Simulation summary

* Ac2Pb2O7 (Imma, #74): r²SCAN+rVV10 bulk modulus K 137 GPa
* Li29MgZnO(CN2)15(NH2) (P1, #1): r²SCAN+rVV10 bulk modulus K 50 GPa